Computed values

| Formula | Case | Theory | Remark | Result |
|---|---|---|---|---|
| wurtzite GaN with Dy on 33.3% of the cation sites | stress-free, one quasi-random Ga32Dy16N48 cell, lowest unconstrained path found for polarization reversal in 48 formula units | HSE06 on r²SCAN+rVV10 geometries | 4f levels left out | computed band gap (at the transition state) 2.62 eV |
| vacancy-compensated layered hexagonal GaN (buckling fixed at zero, 12.5 cation% Be, 4.17% of N sites vacant) | no applied stress, one SQS realization with cell contents Ga42Be6N46 | r²SCAN+rVV10 | the same calculation in HSE06 missed its lab check | computed band gap (counting any defect levels) 1.14 eV |